DFT results

- Ti2Ge in I4/mcm: PBEsol+DMFT largest screened d-shell local moment in the paramagnetic phase 0.111 μ_B, instantaneous d-shell moment (maximum over sites) 1.650 μ_B, quasiparticle mass enhancement 1/Z 1.184
- TaMnIrRh in I-4m2: PBEsol+DMFT largest screened d-shell local moment in the paramagnetic phase 3.022 μ_B, instantaneous d-shell moment (maximum over sites) 3.324 μ_B
- molybdenum hemicarbide in P-31m, gold atom occupying a molybdenum lattice site, on 1 of 18 sublattice sites: PBEsol+DMFT largest screened d-shell local moment in the paramagnetic phase 0.111 μ_B, instantaneous d-shell moment (maximum over sites) 1.758 μ_B
- Cs2LiCrI6 in P-3m1, Se substituting for I, 1 in 18: PBEsol+DMFT largest screened d-shell local moment in the paramagnetic phase 3.395 μ_B, instantaneous d-shell moment (maximum over sites) 3.573 μ_B
- SrCoNiP2 in I-4m2: PBEsol+DMFT largest screened d-shell local moment in the paramagnetic phase 0.301 μ_B, instantaneous d-shell moment (maximum over sites) 1.411 μ_B
- Ba2TiSnO6 in Fm-3m, neutral titanium self-interstitial, 40-site supercell: PBEsol+DMFT largest screened d-shell local moment in the paramagnetic phase 0.927 μ_B, instantaneous d-shell moment (maximum over sites) 1.398 μ_B
- TiGa2Al3 in P-4m2: PBEsol+DMFT largest screened d-shell local moment in the paramagnetic phase 0.106 μ_B, instantaneous d-shell moment (maximum over sites) 1.664 μ_B, quasiparticle mass enhancement 1/Z 1.070
- Ta3Ru in P4/mmm: PBEsol+DMFT largest screened d-shell local moment in the paramagnetic phase 0.065 μ_B, instantaneous d-shell moment (maximum over sites) 1.506 μ_B, quasiparticle mass enhancement 1/Z 1.037
- HfNb2IrO8 in Cmmm, neutral O interstitial, 24-atom cell: PBEsol+DMFT largest screened d-shell local moment in the paramagnetic phase 0.000 μ_B, instantaneous d-shell moment (maximum over sites) 1.393 μ_B
- Co4PtNi8 in C2/m: PBEsol+DMFT largest screened d-shell local moment in the paramagnetic phase 1.322 μ_B, instantaneous d-shell moment (maximum over sites) 1.774 μ_B, quasiparticle mass enhancement 1/Z 2.818
- MgY2MnB in P4/mmm: PBEsol+DMFT largest screened d-shell local moment in the paramagnetic phase 2.746 μ_B, instantaneous d-shell moment (maximum over sites) 3.107 μ_B
- ZrV2SnSe8 in C2: PBEsol+DMFT largest screened d-shell local moment in the paramagnetic phase 1.140 μ_B, instantaneous d-shell moment (maximum over sites) 2.043 μ_B, quasiparticle mass enhancement 1/Z 1.765
- RuBi2O6 in C2/m, tin atom occupying a bismuth lattice site (8-fold site), on 1 of 8 sublattice sites: PBEsol+DMFT largest screened d-shell local moment in the paramagnetic phase 0.505 μ_B, instantaneous d-shell moment (maximum over sites) 1.753 μ_B
- SrNi2Zn3 in Cmcm: PBEsol+DMFT largest screened d-shell local moment in the paramagnetic phase 0.043 μ_B, instantaneous d-shell moment (maximum over sites) 0.905 μ_B, quasiparticle mass enhancement 1/Z 1.139
- Y2Ni2Sn in P2/m: PBEsol+DMFT largest screened d-shell local moment in the paramagnetic phase 0.051 μ_B, instantaneous d-shell moment (maximum over sites) 0.994 μ_B, quasiparticle mass enhancement 1/Z 1.157
- Y6FeSn2 in P-62m, (10-10) slab, 13.9 Å thick film: PBEsol+DMFT largest screened d-shell local moment in the paramagnetic phase 0.350 μ_B, instantaneous d-shell moment (maximum over sites) 1.912 μ_B, quasiparticle mass enhancement 1/Z 1.075
- PtCu4, (001) thin film, thickness of about 7 Å, with substitution of the outermost Cu by Fe: PBEsol+DMFT largest screened d-shell local moment in the paramagnetic phase 2.767 μ_B, instantaneous d-shell moment (maximum over sites) 2.886 μ_B
- Ni3In in Pm-3m, Ru substituting for In, 25% Ru: PBEsol+DMFT largest screened d-shell local moment in the paramagnetic phase 0.488 μ_B, instantaneous d-shell moment (maximum over sites) 1.603 μ_B
- CdNiF4, (010) thin film, ~10 Å thick ({110} of the parent tetragonal lattice), outermost F replaced by Br: PBEsol+DMFT largest screened d-shell local moment in the paramagnetic phase 1.938 μ_B, instantaneous d-shell moment (maximum over sites) 1.954 μ_B
- LiNbO3-type magnesium metatitanate: PBEsol+DMFT largest screened d-shell local moment in the paramagnetic phase 0.000 μ_B, instantaneous d-shell moment (maximum over sites) 1.169 μ_B
- Mn3Fe3Ga2 in Pmmm: PBEsol+DMFT largest screened d-shell local moment in the paramagnetic phase 2.213 μ_B, instantaneous d-shell moment (maximum over sites) 2.801 μ_B
- LaYCo2 in Amm2, neutral antisite cobalt on the yttrium sublattice, 28-site supercell: PBEsol+DMFT largest screened d-shell local moment in the paramagnetic phase 1.432 μ_B, instantaneous d-shell moment (maximum over sites) 1.808 μ_B
- Sc2Mn2CSi2 in I4/mmm: PBEsol+DMFT largest screened d-shell local moment in the paramagnetic phase 1.457 μ_B, instantaneous d-shell moment (maximum over sites) 2.411 μ_B, quasiparticle mass enhancement 1/Z 2.343
- NiAuSn2 in Pmmn, (001) slab, 9.0 Å thick film: PBEsol+DMFT largest screened d-shell local moment in the paramagnetic phase 0.044 μ_B, instantaneous d-shell moment (maximum over sites) 0.948 μ_B, quasiparticle mass enhancement 1/Z 1.092